Calculated properties

[r²SCAN] LaRh5 [P6/mmm]: net spin moment = 0.00 Bohr magnetons per atom
[GGA-PBE] Mg4CdS5 [C2/m]: net spin moment = 0.00 Bohr magnetons per atom
[r2SCAN+U+rVV10] LiMnO2 [Cm]: net spin moment = 0.00 Bohr magnetons per atom
[optB86b-vdW] LiHCl2 [Cm]: net spin moment = 0.00 Bohr magnetons per atom
[r²SCAN] NaTi2S4 [R-3m]: net spin moment = 0.14 Bohr magnetons per atom
[r²SCAN] La2GaGe2 [Cmcm]: net spin moment = 0.11 Bohr magnetons per atom
[r²SCAN] PaMnSi3 [I4mm] (remark: the magnetic order is undecided): net spin moment = 0.00 Bohr magnetons per atom
[GGA-PBE] Cs2TiBi2 [Ibam]: net spin moment = 0.00 Bohr magnetons per atom